Cu1 K1 Te1 (space group P6<sub>3</sub>/mmc) by DD-r2SCANH with spin-orbit coupling -> lowest direct band-to-band transition energy minus band gap in DD-r2SCANH 0.00 eV
B1 Er1 Pt2 (space group P6<sub>2</sub>22) by r2SCAN meta-GGA -> average volume per atom 16 Å3/atom
Ni3Rh5Pt (space group Imm2) by DFT (PBEsol) -> ΔE<sub>f</sub> 0.0 eV atom⁻¹
O3 Ru1 Tl1 (space group R-3) by r2SCAN meta-GGA -> average volume per atom 17 Å3/atom